The reaction O-H* + AlEt3 → O-AlEt2* + C2H6 (first ligand exchange) on α-cristobalite SiO₂(101) with 4.9 Q3 silanols (single Si-OH) per nm² (1.63 nm² simulation cell) was studied in RPBE//r2SCAN+rVV10 (remark: r2SCAN+rVV10 missed its lab check on barriers), where its ΔE‡ (from the adsorbed state) equals 0.41 eV, its ΔETS with reactants at infinite separation as reference equals 0.39 eV and its Eb,rev referenced to the adsorbed products equals 1.77 eV. Within RPBE//r2SCAN+rVV10, the etch step (*Si)3SiCl + Cl2(g) → (*Si)2SiCl2 + *SiCl (Cl2 breaking the Si-Si back bond) on (111) surface of silicon with one H atop every top-layer Si atom (in-plane supercell area: 1.15 nm2) (remark: r2SCAN+rVV10 missed its lab check on barriers; a lower path may exist) is found to have a barrier height measured from the adsorbed state of 1.09 eV, a saddle-point energy relative to the separated reactants of 1.25 eV and an overall barrier height, max(Ej − Ei) for state j after state i of 1.25 eV.